Simulation summary

* V5Se4 (I4/m), Ag substituting for V (12-fold site), 1 in 15: PBEsol N(E) within ~0.4 eV of EF 0.773 states/eV per atom
* V4CuNi3 (Fmm2): SevenNet-l3i5 (machine-learned potential) volume 11.9 Å³ per atom
* Sc7Hf2 (P-31m): LDA N(E) within ~0.4 eV of EF 1.650 states/eV per atom
* SC16 GaAs, Ir replacing Ga, 1 in every 16 substituted: r²SCAN substitution energy E_sub 1.60 eV